Relaxed structures from a DFT study of an O vacancy near the interface of amorphous SiO2 on β-Ga2O3(010)

They can include metastable forms and reference structures, such as a clean host or a free molecule. Learned potentials proposed many of the starting structures, and made any amorphous part.

A periodic cell (Ga128O351Si80, charge +1, net moment 1 μB), relaxed in HSE06:
559
Lattice="9.5114 11.2917 0 -14.9839 11.2917 0 0 0 24.9266" pbc="T T T"
O 1.215 3.104 0.127
O -1.544 14.383 0.114
O -6.24 16.434 0.328
O -2.306 2.733 0.433
O -3.487 5.135 0.351
O -5.039 14.053 0.405
Ga -5.516 5.082 0.538
Ga -2.472 6.742 0.482
O -4.637 10.522 0.483
O 7.608 10.508 0.509
Ga -8.26 16.416 0.543
Ga -5.234 18.05 0.516
Ga 0.22 4.547 0.579
Ga -2.517 15.84 0.569
Ga -10.871 12.164 0.706
Ga 1.364 12.193 0.683
O -7.645 7.038 0.781
O 4.603 7.041 0.788
O -3.838 8.091 0.773
O -8.246 9.624 0.806
O 4.003 9.627 0.8
O -8.859 12.652 0.839
O 3.378 12.652 0.821
O -9.702 15.446 0.789
O 2.51 15.469 0.784
O -6.597 19.377 0.785
O 1.129 6.099 0.899
O -1.606 17.388 0.897
O 0.45 8.775 0.962
Ga -6.664 10.388 1.014
Ga 5.582 10.406 0.987
Ga -14.42 11.246 1.038
Ga -2.191 11.246 0.994
O -12.77 11.955 1.034
O -0.547 11.968 1.002
O -2.253 20.059 0.954
Ga 2.883 6.425 1.224
Ga 0.149 17.709 1.222
O -1.513 6.818 2.054
O -4.253 18.114 2.071
O -0.718 4.141 2.174
Ga 0.408 7.458 2.215
Ga -9.324 9.555 2.235
Ga 2.92 9.565 2.225
O -2.253 9.821 2.185
O -3.462 15.441 2.163
Ga -2.328 18.749 2.217
O -4.986 21.1 2.199
O 0.006 1.204 2.333
O -5.32 5.905 2.275
O -5.902 8.949 2.349
O -2.762 12.496 2.288
Ga -10.521 15.128 2.31
Ga 1.714 15.125 2.309
O -8.062 17.211 2.284
Ga -2.494 3.421 2.394
Ga -6.579 7.222 2.394
Ga 5.657 7.236 2.41
O 6.333 8.958 2.365
O -10.452 10.961 2.359
O 1.781 10.962 2.351
Ga -7.879 12.851 2.421
Ga 4.355 12.851 2.403
O -11.199 13.421 2.38
O 1.031 13.419 2.36
O -7.14 14.539 2.372
O 5.103 14.536 2.374
Ga -5.235 14.73 2.395
O 3.182 5.158 2.512
O -9.817 7.733 2.493
O 2.426 7.742 2.49
Ga -3.975 9.086 2.499
O -6.617 11.504 2.517
O 5.62 11.508 2.502
Ga -13.089 13.069 2.486
Ga -0.863 13.063 2.464
O 0.43 16.443 2.514
Ga -6.726 20.39 2.499
Ga 0.28 4.316 3.745
O -3.002 4.834 3.737
Ga -2.364 6.576 3.709
Ga -1.091 9.946 3.701
Ga -2.463 15.614 3.736
O -5.746 16.136 3.739
Ga -5.11 17.88 3.721
Ga -3.827 21.24 3.715
Ga -1.015 0.909 3.801
O -2.225 2.279 3.833
Ga -5.008 4.586 3.761
O 0.876 6.067 3.84
O 0.021 8.51 3.781
O -8.28 9.656 3.841
O 3.958 9.66 3.835
Ga -3.757 12.199 3.779
O -4.96 13.577 3.825
O -1.221 14.272 3.832
Ga -7.747 15.885 3.77
O -1.868 17.364 3.834
O -2.707 19.808 3.782
O 1.537 2.987 3.853
O -7.517 6.953 3.92
O 4.726 6.955 3.938
O -3.635 7.899 3.861
Ga 5.776 10.237 3.942
O -4.425 10.453 3.869
O 7.818 10.459 3.875
O -12.703 11.7 3.9
O -0.47 11.703 3.88
Ga -10.674 11.985 3.894
Ga 1.564 11.983 3.881
O -8.859 12.615 3.933
O 3.378 12.617 3.92
O -9.566 15.296 3.895
O 2.678 15.293 3.887
O -6.384 19.198 3.863
Ga 2.875 6.339 4.019
Ga -6.461 10.232 3.956
Ga 0.139 17.635 4.011
O -0.691 4.059 5.288
O -5.234 5.714 5.339
O -1.452 6.734 5.3
O -2.05 9.725 5.298
O -2.786 12.394 5.334
Ga -0.955 13.011 5.343
O -7.224 14.499 5.349
O 5.021 14.496 5.345
O -3.433 15.358 5.28
O -4.192 18.035 5.304
O -4.792 21.016 5.304
O -0.042 1.101 5.354
Ga -2.524 3.454 5.358
Ga -6.468 7.064 5.434
Ga 0.371 7.366 5.351
O -9.894 7.641 5.405
O 2.349 7.64 5.407
O -5.895 8.85 5.372
O 6.343 8.853 5.38
Ga -3.887 9.113 5.392
Ga -9.264 9.402 5.363
Ga 2.973 9.401 5.355
O -10.498 10.756 5.402
O 1.736 10.754 5.391
Ga 4.391 12.754 5.439
Ga -13.194 13.011 5.359
O -11.214 13.286 5.385
O 1.023 13.287 5.369
Ga -5.262 14.747 5.358
Ga -10.579 15.051 5.431
Ga 1.663 15.05 5.419
O -7.976 17.008 5.353
Ga -2.367 18.66 5.35
Ga -6.634 20.409 5.392
O 3.165 5.124 5.467
Ga 5.773 7.066 5.457
O -6.646 11.371 5.465
O 5.591 11.37 5.457
Ga -7.849 12.755 5.453
O 0.422 16.414 5.452
O -2.272 2.206 6.813
O 1.548 2.885 6.838
Ga 0.325 4.247 6.807
O -3.018 4.733 6.81
Ga -2.463 6.506 6.83
O -3.659 7.897 6.838
O -5.006 13.502 6.811
O -1.198 14.179 6.823
Ga -2.414 15.546 6.798
O -5.757 16.028 6.816
Ga -5.205 17.803 6.831
O -6.406 19.189 6.836
Ga -1.046 0.861 6.869
Ga -5.019 4.496 6.856
O 0.909 5.998 6.898
O 0.122 8.48 6.906
O -8.289 9.558 6.919
O 3.945 9.558 6.914
Ga -1.055 9.877 6.851
Ga -6.438 10.128 6.922
Ga 5.797 10.126 6.915
O -4.409 10.402 6.878
O 7.831 10.403 6.883
O -12.686 11.654 6.899
O -0.444 11.657 6.889
Ga -10.711 11.908 6.933
Ga 1.528 11.907 6.92
Ga -3.782 12.153 6.855
O -8.896 12.501 6.94
O 3.341 12.501 6.927
Ga -7.757 15.791 6.868
O -1.832 17.298 6.885
O -2.615 19.778 6.903
Ga -3.795 21.172 6.855
Ga 2.921 6.265 7.004
O -7.463 6.859 6.959
O 4.783 6.857 6.987
O -9.603 15.211 6.986
O 2.642 15.212 6.972
Ga 0.184 17.564 6.982
Ga -2.499 3.325 8.322
O -0.67 3.951 8.312
Ga -3.906 9.081 8.348
Ga -13.199 12.977 8.298
Ga -0.957 12.983 8.286
O -7.237 14.375 8.328
O 5.007 14.37 8.32
Ga -5.235 14.624 8.32
O -3.407 15.251 8.305
Ga -6.653 20.372 8.344
O -0.012 0.983 8.386
O -5.144 5.675 8.377
O -1.488 6.631 8.39
Ga 0.36 7.233 8.437
O -9.899 7.586 8.419
O 2.349 7.578 8.433
O -5.917 8.816 8.397
O 6.318 8.814 8.402
O -2.052 9.633 8.385
O -6.682 11.329 8.429
O 5.553 11.324 8.423
O -2.749 12.278 8.373
O -7.885 16.966 8.397
O -4.227 17.93 8.386
Ga -2.379 18.532 8.428
O -4.796 20.922 8.385
O 3.163 5.075 8.501
Ga -6.417 7.001 8.496
Ga 5.823 6.998 8.533
Ga -9.293 9.349 8.459
Ga 2.939 9.347 8.452
O -10.512 10.729 8.489
O 1.725 10.733 8.48
Ga -7.932 12.664 8.493
Ga 4.306 12.662 8.481
O -11.223 13.274 8.478
O 1.016 13.28 8.468
O 0.414 16.367 8.469
Ga -10.528 15.059 8.624
Ga 1.711 15.067 8.604
O -2.921 4.555 9.746
O -2.15 2.083 9.827
O 1.436 2.752 9.818
O -3.727 7.795 9.759
O -4.877 13.385 9.824
O -1.305 14.044 9.812
Ga -2.457 15.464 9.841
O -5.656 15.854 9.757
O -6.474 19.087 9.752
Ga 0.275 4.165 9.852
Ga -4.87 4.351 9.867
O 0.898 5.879 9.945
Ga -2.534 6.377 9.882
Ga -1.074 9.694 9.943
Ga -6.447 10.133 9.866
Ga 5.779 10.127 9.86
O -4.431 10.356 9.857
O 7.81 10.351 9.868
Ga -3.708 12.026 9.926
Ga 8.536 12.021 9.938
Ga -7.613 15.648 9.882
O -1.841 17.181 9.924
Ga -5.27 17.68 9.878
Ga -3.817 20.989 9.942
Ga 2.908 6.27 10.01
O -7.456 6.872 9.986
O 4.806 6.862 10.043
O -0.058 8.215 10.023
O -8.301 9.595 9.982
O 3.924 9.588 9.978
O -12.71 11.468 9.975
O -0.462 11.469 9.979
Ga -10.784 11.967 9.98
Ga 1.456 11.982 9.966
O -8.965 12.485 10.017
O 3.276 12.489 10.008
Ga 0.158 17.573 9.976
O -2.797 19.512 10.018
O -9.453 15.397 10.091
O 2.796 15.401 10.063
O -7.116 14.368 11.219
O 5.131 14.369 11.219
Ga -2.516 3.158 11.309
Ga -6.925 5.731 11.345
O -9.866 7.544 11.321
O 2.377 7.53 11.343
Ga -4.113 8.728 11.308
Ga -13.22 12.912 11.264
Ga -0.97 12.92 11.263
Ga -5.25 14.469 11.294
O 0.766 16.341 11.345
Ga -6.86 20.045 11.287
O -0.653 3.793 11.434
O 3.521 5.061 11.412
O -4.992 5.702 11.372
O -2.35 9.575 11.383
O -11.383 13.151 11.415
O 0.865 13.161 11.416
O -3.38 15.103 11.429
Ga -9.647 17.023 11.422
O -7.716 16.996 11.408
O -5.081 20.868 11.384
O 6.301 9.149 11.493
O -5.922 9.167 11.511
O -6.828 11.411 11.499
O 5.401 11.397 11.485
O 0.06 0.806 11.594
Ga -9.176 9.193 11.583
Ga 3.053 9.189 11.583
O -2.676 12.104 11.588
Ga -8.003 12.841 11.569
Ga 4.245 12.839 11.559
Ga -2.152 18.439 11.639
O -2.382 6.164 11.685
Ga 0.58 7.127 11.656
O -5.102 17.491 11.678
O -10.63 10.363 11.817
O 1.606 10.354 11.832
Ga -11.538 14.78 12.216
Ga 0.714 14.799 12.203
O 1.636 3.136 12.548
Si -3.818 6.22 12.464
Si -2.257 10.759 12.484
Si -6.529 17.551 12.47
Si -4.99 22.046 12.494
Si -6.682 10.17 12.581
Si 5.552 10.156 12.568
O -1.096 14.439 12.555
O -0.064 8.471 12.718
O -2.785 19.775 12.718
Si 0.289 4.098 12.787
O 0.585 5.646 12.777
O -4.108 7.745 12.834
Si -2.436 15.417 12.776
O -2.129 16.961 12.761
O -6.841 19.073 12.822
O -2.433 2.284 12.906
O -12.958 11.053 12.867
O -0.717 11.05 12.867
O -5.166 13.616 12.901
O -8.083 9.543 12.98
O 4.155 9.527 12.977
Si -11.709 9.933 12.977
Si 0.524 9.92 12.986
O -9.064 12.828 13.011
O 3.195 12.857 13.003
O -7.11 6.265 13.101
O -9.779 17.435 13.232
O -3.734 5.253 13.748
O -3.218 10.436 13.696
O 1.891 15.063 13.731
O -5.945 21.723 13.708
O -5.815 10.646 13.835
O 6.432 10.632 13.806
O -10.438 14.969 13.8
O -6.384 16.622 13.78
O -0.387 3.424 14.083
O -3.129 14.778 14.085
Si -9.221 13.825 14.217
Si 3.007 13.843 14.212
Si -1.727 2.53 14.315
Si -4.456 13.865 14.302
Si 1.867 16.709 14.313
Si -10.434 16.604 14.401
O -11.199 9.988 14.514
O 1.012 9.976 14.526
O -7.892 14.651 14.482
O 4.339 14.58 14.649
Si 7.778 10.843 14.656
Si -4.454 10.889 14.651
O 2.999 5.561 14.812
O 0.32 16.857 14.791
Si -3.939 4.266 14.999
O -4.169 12.43 15.016
O 8.039 12.384 15.043
Si -6.674 15.584 14.963
O -2.647 3.387 15.322
O -5.403 14.68 15.33
O 2.316 13.108 15.448
O -9.737 13.094 15.535
O -6.673 5.52 15.572
O 1.275 7.499 15.633
O -1.412 18.79 15.594
O -9.565 16.553 15.748
Si -10.996 9.113 15.85
Si 1.21 9.118 15.873
O 7.668 9.855 15.915
O -4.538 9.978 15.97
Si -0.354 17.638 16.05
Si 2.344 6.353 16.079
O -4.259 5.061 16.359
O -7.049 16.303 16.353
O -8.115 18.652 16.416
O -5.158 7.472 16.538
O -7.068 9.276 16.516
O -9.593 9.581 16.506
O 2.613 9.584 16.518
O 5.146 9.319 16.623
Si -5.57 5.931 16.678
O -8.622 7.138 16.731
O 3.599 7.153 16.738
Si -8.394 17.109 16.719
Si 6.694 8.912 16.788
Si -5.512 9.006 16.81
O -12.112 9.456 16.968
O 0.086 9.484 16.98
Si 1.888 13.315 16.974
O 1.701 5.269 17.125
Si -8.421 8.69 17.147
O -11.744 12.815 17.121
O 0.349 12.829 17.069
Si -10.135 13.064 17.091
O -1.017 16.56 17.092
Si 3.777 8.705 17.185
O 1.993 14.872 17.412
O -9.793 14.488 17.797
O 2.829 12.473 17.984
O -4.552 13.205 18.058
O -6.092 5.593 18.176
O 0.851 1.852 18.269
O -1.689 2.071 18.348
O 7.005 9.049 18.346
O -1.965 13.213 18.334
O -7.179 13.478 18.334
O -8.741 16.794 18.278
O -5.38 9.299 18.379
O 8.835 10.916 18.438
Si -12.611 12.676 18.479
Si -0.425 12.718 18.475
O 5.264 13.247 18.513
Si -12.254 9.661 18.568
Si -0.089 9.694 18.574
Si -1.545 16.79 18.624
O -0.455 5.305 18.746
Si 1.148 5.466 18.656
O -3.372 10.941 18.693
Si 2.585 15.623 18.735
O -3.157 16.7 18.699
O -8.502 8.688 18.772
O 3.644 8.682 18.803
Si -5.707 13.99 18.797
Si -0.469 1.171 18.882
O -12.698 11.151 18.944
O -0.506 11.2 18.948
Si -3.3 12.533 18.86
O -1.068 18.289 18.914
O 1.57 6.984 18.959
O -1.282 8.71 19.007
Si -9.431 15.52 18.986
O -3.871 19.916 19.039
Si -2.945 2.615 19.199
Si 3.802 13.011 19.166
O -5.388 15.488 19.171
O -2.801 4.218 19.305
Si 7.879 9.941 19.33
O -10.891 9.464 19.419
O 1.24 9.447 19.457
Si -4.422 9.953 19.452
O 0.348 13.639 19.536
Si 2.308 8.246 19.616
Si -9.842 8.251 19.584
O -11.887 13.572 19.596
O 3.39 14.522 19.602
O 1.419 16.093 19.741
O 1.733 4.485 19.81
Si -1.641 5.205 19.841
O -1.067 15.784 19.805
O -10.723 15.954 19.821
Si -4.32 16.556 19.799
Si -7.795 13.311 19.865
O -5.151 17.9 20.013
O -2.373 6.61 20.066
O -8.503 14.725 20.102
Si -2.171 8.18 20.224
O -3.646 8.819 20.246
Si -4.85 19.467 20.219
O -6.245 20.226 20.224
Si 3.048 3.712 20.344
O 6.96 10.807 20.33
Si 0.295 15.062 20.315
O 3.717 11.998 20.408
O -3.644 12.853 20.432
O -6.139 13.326 20.408
O -0.532 1.133 20.518
O -5.308 10.834 20.491
O -8.524 12.038 20.453
O 6.585 13.371 20.727
O -9.553 7.841 21.102
O 2.631 7.854 21.13
Si -4.987 12.269 21.143
Si 7.493 12.106 21.169
O -3.71 16.129 21.238
O -0.974 4.813 21.277
O -1.49 8.616 21.613
O -4.175 19.792 21.64
Si 3.017 11.681 21.839
O -10.757 12.201 21.85
O 1.503 12.231 21.822
Si -9.261 11.647 21.9
O -11.755 14.676 21.915
O 0.501 14.707 21.875
O -9 10.09 22.157
O 3.224 10.118 22.177
Si -9.362 8.554 22.531
Si 2.857 8.591 22.544
Si -1.131 4.205 22.748
O 7.389 11.849 22.71
O -5.108 12.305 22.683
Si -3.845 15.528 22.723
O -0.253 2.854 22.845
Si -11.559 13.28 22.802
Si 0.701 13.302 22.765
O -2.96 14.184 22.796
O -2.715 3.84 22.942
O -0.828 12.745 22.941
O -5.441 15.184 22.901
O -8.432 12.505 22.976
O 3.802 12.532 22.961
O -13.077 12.721 22.989
O -8.137 7.716 23.219
O 4.083 7.739 23.231
Si -1.901 8.723 23.156
Si -4.608 19.98 23.17
O -3.44 9.337 23.345
O -10.691 8.415 23.431
O 1.528 8.433 23.447
O -6.144 20.582 23.362
O -1.951 7.278 23.809
Si -1.976 13.408 23.822
Si 0.759 2.104 23.861
O -0.862 9.706 23.895
O -4.643 18.554 23.866
O -3.56 20.981 23.87
O -8.621 17.546 24.042
O -0.823 5.024 24.106
O -5.862 6.24 24.052
O -3.533 16.323 24.082
Si -6.934 7.405 24.222
Si 5.297 7.428 24.22
O -10.897 13.463 24.226
O 1.325 13.491 24.206
O -6.01 8.785 24.27
O 6.236 8.795 24.269
O -7.464 14.439 24.346
Si -3.231 3.741 24.444
Si -11.536 9.418 24.446
O -2.916 12.169 24.443
Ga 7.462 12.253 24.439
Si -7.959 12.876 24.44
Si 4.278 12.883 24.417
O 4.764 14.459 24.394
Si -5.967 15.052 24.407
O -0.155 0.883 24.525
Si 0.686 9.433 24.459
O -10.694 10.757 24.466
O 1.523 10.771 24.474
Ga -4.804 12.288 24.464
Si -4.445 9.104 24.564
Si -7.18 20.399 24.561
O -6.646 11.944 24.784
O 5.603 11.963 24.754
